Simulation summary

Hf2CrSi2 (P4/mbm, tetragonal) by SevenNet-0 (machine-learned potential) => V/N 16 Å³ per atom
NaLi2Nb3Rh3In3 (Imm2, orthorhombic) by HSE06 hybrid DFT => V/N 16 Å³ per atom
LiMgRh2Zn2 (P1) by DFT (PBEsol) => V/N 14 Å³ per atom
In4Al2P3As3 (Cm) by DFT (PBEsol) => V/N 25 Å³ per atom
Ca2Ni (Cmcm, orthorhombic) by SevenNet-l3i5 (machine-learned potential) => V/N 28 Å³ per atom
MgZnS2 (I-42d, tetragonal) by r2SCAN+D4 => V/N 21 Å³ per atom
CrCo8 (I4/mmm, tetragonal) by r2SCAN meta-GGA => V/N 11 Å³ per atom
KNa2Au3P2 (R-3m) by PET-OMAD-S+D3(BJ) (machine-learned potential) => V/N 21 Å³ per atom
La4Co2ZnCd2 (Pm, monoclinic) by r2SCAN meta-GGA => V/N 25 Å³ per atom
LaO2 (Immm, orthorhombic) by DFT (PBEsol) => V/N 16 Å³ per atom
TaPt8 (I4/mmm, tetragonal) by DFT (PBEsol) => V/N 15 Å³ per atom
Pd2NiAu3Sn6 (C2/m) by r2SCAN meta-GGA => V/N 21 Å³ per atom
Rb2Te5 (C2/m, monoclinic) by r2SCAN+rVV10 => V/N 39 Å³ per atom
Bi2SSeTe (P2_1/m, monoclinic) by rev-vdW-DF2 => V/N 30 Å³ per atom
MgZnO2 (Pmc2_1, orthorhombic) by rigid-ion Morse (force field) => V/N 12 Å³ per atom
CaZnS2 (Pmmn, orthorhombic) by WC => V/N 19 Å³ per atom
V4FeS4 (I4/m, tetragonal) by DFT (PBEsol) => V/N 13 Å³ per atom
SbSeCl (C2/m, monoclinic) by HSE06+D3 => V/N 28 Å³ per atom
Zr2TiGeO8 (Imm2, orthorhombic) by SevenNet-0 (machine-learned potential) => V/N 12 Å³ per atom
HfVW2O10 (Cm, monoclinic) by PET-OMat-S (machine-learned potential) => V/N 14 Å³ per atom
SbVO4 (Pbcn, orthorhombic) by r2SCAN meta-GGA => V/N 13 Å³ per atom
NaHf2ZrO6 (Cm, monoclinic) by SevenNet-0 (machine-learned potential) => V/N 13 Å³ per atom
In2Ga4SeS5 (Cm, monoclinic) by HSE06+D3 => V/N 24 Å³ per atom
ErIr2Si2 (I4/mmm, tetragonal) by MACE-MPA-0 (machine-learned potential) => V/N 16 Å³ per atom